* (10-10) MoVC2 surface in P-3m1, 7.4 Å thick film: r2SCAN D(E) averaged from about 0.2 eV below to about 0.2 eV above E_F 0.669 states/eV per atom
* NiZn2Al6 in P31m, neutral Zn vacancy (VZn), 27-atom supercell: LDA D(E) averaged from about 0.4 eV below to about 0.4 eV above E_F 0.371 states/eV per atom